* CdSn3Se4 (Pm-3m): DFT (LDA) density of states within about 0.4 eV of the Fermi level 0.177 states/eV per atom, shear modulus (Hill average) 28.82 GPa, Young's modulus (Hill average) 75.18 GPa, highest zone-centre vibration of the computed cell 110.6 cm⁻¹, energy of mixing from CdSe and SnSe in the Fm-3m structure 10.52 meV/atom, Poisson's ratio (Hill average) 0.304
* Ru4Zr3Ge (Im-3m): DFT (r2SCAN) density of states within about 0.4 eV of the Fermi level 0.200 states/eV per atom, highest zone-centre vibration of the computed cell 254.7 cm⁻¹, energy of mixing from RuGe and RuZr in the Pm-3m structure -66.73 meV/atom